Simulation summary

Compound, Symmetry, Method, Volume per atom [Å^3/atom]
LaGa₆Si (lanthanum gallium silicide), P4/mmm, BEEF-vdW, 20.6